Computed values

crystal & symmetry & case & functional & remark & result \\
\hline
adatom of tantalum on the C40 TaSi$_{2}$(10-12) surface whose outermost layer is silicon & - & unreconstructed surface, lowest-energy termination & PBEsol & the same calculation in r2SCAN missed its lab check on pure metals' adatoms; its lowest form is Ta on Si's site plus Si adatom; a lower path may exist; uses lower magnetic states in which it wasn't relaxed; this ideal face wouldn't be stable in equilibrium & migration energy along [010] 1.64 eV; Q$_{∥}$ (E$_{f}$ + E$_{m}$) for diffusion parallel to [010], stoichiometric crystal at 300 °C 3.25 eV; diffusion barrier along [010] measured from the lowest-energy metastable state on the pathway 1.28 eV; saddle-point energy for hopping along [010], referenced to the unreconstructed defect 1.23 eV; E$_{m}$ (⊥ [010]) 2.63 eV; diffusion activation energy Q = E$_{f}$ + E$_{m}$ across [010], stoichiometric crystal at 300 °C 4.24 eV \\
NbN & P-6m2 & vacancy-mediated iridium diffusion, on the Nb sublattice, in a pair with one Nb vacancy & PBEsol on r²SCAN geometries & not checked against measurements; activation energies built on it missed their lab check & in-plane migration barrier, (001) plane 3.57 eV; upper bound on the 3D migration barrier 4.27 eV; highest transition-state energy among the impurity hops, referenced to the ground-state impurity–vacancy complex 3.41 eV \\
Mo$_{3}$Si & Pm-3n & chromium interstitial migration & optB86b-vdW on r²SCAN geometries & not checked against measurements & activation energy for migration in three dimensions 0.83 eV; formation energy of the highest transition state for Cr migration, referenced to bulk Cr 6.40 eV \\
MoSi$_{2}$ & I4/mmm & osmium interstitial migration & optB86b-vdW on r²SCAN geometries & not checked against measurements & in-plane migration barrier, (001) plane 2.14 eV; activation energy for migration in three dimensions 2.57 eV \\
NiSi & Pnma & vanadium interstitial migration, c > a > b & PBEsol on r²SCAN geometries & not checked against measurements & migration energy along [010] 2.43 eV; upper bound on the migration barrier within the (001) plane 2.71 eV; upper bound on the 3D migration barrier 2.80 eV; formation energy of the highest transition state for V migration, referenced to bulk V 4.31 eV; relative energy of the true interstitial configuration, referenced to the most stable configuration with the atom on a host site 1.85 eV; interstitial migration energy E$_{m}$ along a path that never takes a substitutional site 0.86 eV \\
diffusion of the pair of substitutional Ta and a vacancy on Al sites along the Σ3 (112)[1-10] symmetric tilt grain boundary in L12 Al3Sc & - & - & RPBE & not checked against measurements & migration energy along [1-10] 2.37 eV; migration energy along [11-1] 2.36 eV; migration barrier along the easiest direction, referenced to bulk 0.84 eV; migration barrier in the easiest direction minus the bulk's, plus the segregation energy -0.51 eV \\
Ni$_{2}$Si & Pnma & vacancy-mediated manganese diffusion, Ni-substitutional, in a pair with V_Ni, axes chosen so that c > a > b & RPBE on r²SCAN geometries & not checked against measurements; activation energies built on it missed their lab check & migration energy along [010] 1.30 eV; upper bound on the migration barrier within the (100) plane 1.38 eV; upper bound on the 3D migration barrier 1.46 eV; highest transition-state energy among the impurity hops, referenced to the ground-state impurity–vacancy complex 1.43 eV \\
Ni$_{2}$Al$_{3}$ & P-3m1 & vacancy-mediated lithium diffusion, on the Al sublattice, in a pair with one Al vacancy & r2SCAN & not checked against measurements; an upper bound; activation energies built on it missed their lab check & in-plane migration barrier, (001) plane 0.97 eV; upper bound on the 3D migration barrier 1.27 eV; highest transition-state energy among the impurity hops, referenced to the ground-state impurity–vacancy complex 0.23 eV \\
NbB2 & P6/mmm & Os migration by the interstitial mechanism & optB86b-vdW on r²SCAN geometries & not checked against measurements & in-plane migration barrier, (001) plane 3.71 eV; upper bound on the 3D migration barrier 4.06 eV; formation energy of the highest transition state for Os migration, referenced to bulk Os 11.13 eV; relative energy of the true interstitial configuration, referenced to the most stable configuration with the atom on a host site 3.22 eV; interstitial migration energy E$_{m}$ along a path that never takes a substitutional site 0.50 eV \\
zircon (ZrSiO$_{4}$) & - & hafnium interstitial migration, path: the lowest for long-range travel along one line, charge +4 & HSE06 & not checked against measurements & activation energy for migration 1.08 eV; migration volume ΔV$_{m}$ = ∂E$_{m}$/∂P 3.1 Å^3; ∂E$_{m}$/∂ε$_{biax}$ in the (001) plane, tensile strain positive -348 meV/%; dE_m/dε (uniaxial stress ∥ [100], tensile ε > 0) -166 meV/% \\
OsAl & Pm-3m & vacancy-mediated zinc diffusion, on the Al sublattice, in a pair with one Al vacancy & r2SCAN & not checked against measurements; an upper bound; activation energies built on it missed their lab check & activation energy for migration in three dimensions 4.10 eV; highest transition-state energy among the impurity hops, referenced to the ground-state impurity–vacancy complex 2.22 eV \\
Ag & - & silver-vacancy-assisted migration of silver-site aluminum, path: the lowest for long-range travel & r2SCAN & - & activation energy for migration 0.51 eV \\